Calculated properties

At the r2SCAN shifted to the HSE06 gap level, Li₂CeHgSe₄ (#10) shows a refractive index at 589 nm (at 17° from a) of 2.73, a refractive index at 589 nm (at 38° from c) of 3.34 and a refractive index at 589 nm (along b) of 3.56.

According to r2SCAN+rVV10, C13H9CoN5O5 (C2/c) has an elastic constant (C44) of 11.8 GPa, an elastic constant (C55) of 19.5 GPa, an elastic constant (C66) of 13.8 GPa, an elastic constant (C15) of -38.8 GPa, an elastic constant (C25) of -7.4 GPa and an elastic constant (C35) of -6.4 GPa.

At the r2SCAN+rVV10 level, HgHfS2 (P3m1) shows an electron density of states mass of 1.3 m_e, an effective density of conduction states at 300 K of 3.7e+19 per cm³, a distance to the next conduction band of 1.82 eV, a hole mass of 0.74 m_e, a hole density of states mass of 1.3 m_e and an effective density of valence states at 300 K of 3.8e+19 per cm³.

According to r2SCAN, A15 Nb₃In has a plasma frequency of 4.09 eV, a rms Fermi velocity of 2.64 ×10⁵ m/s and a resistivity times mean free path of 8.71 ×10⁻¹⁶ Ω m².

At the r2SCAN level, CaCo12B6 (R-3m) shows a states at the Fermi level of 0.55 per eV per atom.

At the r2SCAN+U level, CaMn₄O₈ (#12) shows a shear modulus of 50.5 GPa, a Young's modulus of 127 GPa, a Poisson ratio of 0.25, a density of 3.80 g/cm³, a hydrostatic bulk modulus of 77.8 GPa and a universal anisotropy index of 2.8.

At the r2SCAN with spin–orbit coupling level, Fr2PbCl4 (I4/mmm) shows a valence spin splitting of 0.00 meV, a valence spin splitting coefficient α of 0.00 eV Å, a conduction spin splitting of 0.00 meV and a conduction spin splitting coefficient α of 0.00 eV Å.

According to r2SCAN, LuCr4Al8 (I4/mmm) has a largest spin moment within a sphere of 2.84 μB and a best other order less best altermagnet of -207 meV per magnetic atom.

At the r2SCAN+rVV10 level, TlPbInBr₆ (#163) shows a hole mass (in the ab plane) of 1.2 m_e and a hole mass (along c) of 1.3 m_e.

At the r2SCAN+rVV10 level, Rb₂Yb₂SbAs (#99) shows an electrons per atom (filled shells, Rb 4p) of 6.0, a band centre from the valence band top (filled shells, Rb 4p) of -13.30 eV, an electrons per atom (filled shells, Yb 5d) of 1.5, an electrons per atom (filled shells, Yb 4f) of 13.9, a band centre from the valence band top (filled shells, Yb 4f) of -0.07 eV and an electrons per atom (filled shells, Sb 5s) of 1.5.

At the r2SCAN level, YRuZn (#74) shows a reflectance (450 nm) of 55 %, a reflectance (550 nm) of 59 %, a reflectance (633 nm) of 61 % and a reflectance (650 nm) of 61 %.

At the r2SCAN+rVV10 level, CsCuWS₄ (#11) shows a band centre from the valence band top (filled shells, S 3p) of -2.78 eV.

According to HSE06, AlMo₄Te₄Se₄ (#216) has a theoretical least direct gap of 1.02 eV.

At the HSE06 level, C₁₂H₆O₄S₄ (#14) shows a theoretical band gap of 1.73 eV.

According to r2SCAN, HfZr₂Sb₂ (#127) has an interband ε2 (0.5 eV) of 54, an interband ε2 (0.75 eV) of 46, an interband ε2 (1 eV) of 36, an interband ε2 (1.25 eV) of 32, an interband ε2 (1.5 eV) of 26 and an interband ε2 (2 eV) of 18.

According to r2SCAN, Mg₂Ag₄In (#1) has a mean Bader charge (Mg) of 1.51 e, a mean Bader charge (Ag) of -0.68 e and a mean Bader charge (In) of -0.28 e.

According to r2SCAN, Ni₅Ir₂Ga (#69) has a colour CIELAB (L*) of 85, a colour CIELAB (a*) of -1, a colour CIELAB (b*) of 3 and a colour CIELAB (C*) of 3.

According to r2SCAN, Sm₂DyErN₄ (#10) has a distance to the next valence band of 0.00 eV.

At the r2SCAN level, Au3In (I4/mmm) shows a permittivity at 633 nm (ε1) of -18 and a permittivity at 633 nm (ε2) of 13.

At the r2SCAN level, CaGeO₃ perovskite (#62) shows a hole mass (along b) of 1.8 m_e, a hole mass (along c) of 1.9 m_e and a hole mass (along a) of 2.6 m_e.

At the r2SCAN level, SrCaCu (#12) shows a resistivity times mean free path along worst axis of 25.6 ×10⁻¹⁶ Ω m².

At the r2SCAN level, CaSiN2 (Pna21) shows an elastic constant (C11) of 200 GPa, an elastic constant (C12) of 165 GPa, an elastic constant (C13) of 35.0 GPa, an elastic constant (C22) of 281 GPa, an elastic constant (C23) of 131 GPa and an elastic constant (C33) of 269 GPa.

According to r2SCAN, NaCa2C3H (P4/mbm) has an electron density of states mass of 2.2 m_e, an effective density of conduction states at 300 K of 8.2e+19 per cm³, a distance to the next conduction band of 0.21 eV, a hole mass of 0.64 m_e, a hole density of states mass of 0.71 m_e and an effective density of valence states at 300 K of 1.5e+19 per cm³.

At the r2SCAN shifted to the HSE06 gap level, monoclinic ZrO₂ shows an onset of direct absorption at 1 per μm of 5.28 eV, a theoretical onset above band gap of 0.06 eV, an onset of direct absorption at 10 per μm of 6.05 eV, a direct absorption at 589 nm of 0.00 per μm and an efficiency of an ideal solar cell 0.5 μm thick by direct absorption of 0.0 %.